Crystal; Symmetry; Case; Functional; Surface energy per unit area [J/m^2]
Mg2Zr3N5; C2/m; (001) surface; r2SCAN; 1.65
SnTa4Nb4O21(100) surface; P2/c; another cut; r2SCAN; 0.98
Li3Ga3N4; I-42m; (110) surface; r2SCAN; 0.83
Mg5Al2Te8(100) surface; I-4m2; -; r2SCAN+rVV10; 0.43
Ta3Fe4AlSb2(11-20) surface; P3m1; no spin; r2SCAN; 2.40
barium pyrovanadate(001) surface; P-1; -; r2SCAN; 0.44
Cr3VO6; R-3; (10-17) surface; r2SCAN+U; 1.82
YCo4B(10-12) surface; P6/mmm; -; r2SCAN; 2.30